Simulation summary

| Crystal | System | Functional | Remark | ⁶⁷Zn C_Q [MHz] |
|---|---|---|---|---|
| InGaZnO4 (amorphous, low density, 4.75 g/cm³) | Zn atom (bonded to 4 O at 1.87 to 2.18 Å), quenched, defect-free, sample ID 2 | HSE06 on r²SCAN geometries | such values missed their lab check; a learned potential made the glass | 32.0 |